Calculated properties

| compound | space group | functional | incompressibility [GPa] |
|---|---|---|---|
| monoclinic Co4 Ni5 Pt1 | C2/m, monoclinic | SevenNet-0 (machine-learned potential) | 223 |
| tetragonal Al5 Mn4 Pd1 | P4/mmm, tetragonal | PET-OMat-S (machine-learned potential) | 145 |
| monoclinic Cl1 Se2 | C2/m, monoclinic | rev-vdW-DF2 | 23 |
| monoclinic Ag2 Ca1 S1 Se3 Si1 | Cm, monoclinic | r²SCAN | 40 |